compound  space group  method  ħω_p (intraband, unscreened) [eV]  minimum Drude plasma frequency over polarization directions [eV]  position of the lowest plasmon resonance [eV]  quasi-static Q_LSPR (−ε1/ε2) at 633 nm  solar absorptivity of the opaque material [%]  T_lum (film thickness 10 nm) [%]
Nb₃IrPt₂  P4/mmm  DFT-r2SCAN  6.25  4.69  13.52  0.09  36  15